DFT results

trigonal KCu₃SSe [P3m1] by HSE => electron effective mass 0.47 m_0
monoclinic Li₂SnMg₂Te₄ [C2/m] by GGA-PBEsol => electron effective mass 0.67 m_0
monoclinic SrCaSn₂Te₂S₂ [P2/m] by vdW-DF2 => electron effective mass 0.27 m_0
tetragonal CdZnGeS₄ [I4̄] by DFT-LDA => electron effective mass 0.20 m_0
orthorhombic Fr₂Na₆Te₃Se [Fmm2] by SCAN => electron effective mass 0.25 m_0
rhombohedral NaScS₂ [R3m] by MS2 => electron effective mass 0.89 m_0
Sr2ThAg2S5 [C2/m] by SG4 => electron effective mass 0.52 m_0
tetragonal LiAuMoO₄ [I4̄] by GGA-PBEsol => electron effective mass 0.83 m_0